Computed values

According to DFT-r2SCAN, Ga substituting for Se in AuCuSeS3 (P21/m) (25% Ga) has an a of 4.641 Å, a b lattice parameter of 6.941 Å, a lattice parameter c of 7.766 Å, a mean dopant-site bond length (CN = 3) of 2.517 Å and a lattice volume change on a per-atom basis of 0.413 %.
At the HSE06+D3 level, Hf2Zr3S7Se3 (Cm) shows an a of 22.68 Å, a b lattice parameter of 3.678 Å, a lattice parameter c of 8.846 Å, a density of 5.053 g/cm3, a mean distance to the closest neighbouring atom of 2.565 Å and a conventional unit cell angle β of 103.4 degrees.
At the DFT-r2SCAN level, Sn substituting for Si (site 2 of 2) in Ge9Si2C (P3m1) (1 in 6) shows an a of 3.879 Å, a lattice parameter c of 19.24 Å, a mean dopant-site bond length (CN = 4) of 2.570 Å and a lattice volume change on a per-atom basis of 1.847 %.
According to DFT-r2SCAN, Al₄Ru₅Mo (No. 123) has an a of 2.989 Å and a lattice parameter c of 15.18 Å.
According to DFT-r2SCAN, VW₂Ta₂C₅ (No. 139) has an a of 3.097 Å and a lattice parameter c of 21.79 Å.
According to DFT-r2SCAN, InCu₂Ni (No. 123) has an a of 3.707 Å and a lattice parameter c of 3.884 Å.
According to DFT-r2SCAN, PdRu₄Si₅ (No. 123) has an a of 2.918 Å, a lattice parameter c of 14.89 Å, a density of 8.526 g/cm3, a mean distance to the closest neighbouring atom of 2.533 Å and a shortest nearest-neighbor distance of 2.521 Å.
At the rVV10 level, a substitutional nitrogen impurity at the oxygen site in TeOF₂ (No. 29) (12.5% N) shows an a of 5.773 Å, a b lattice parameter of 7.787 Å, a lattice parameter c of 5.746 Å, an avg. dopant–NN distance of 2.025 Å and a lattice volume change on a per-atom basis of -0.263 %.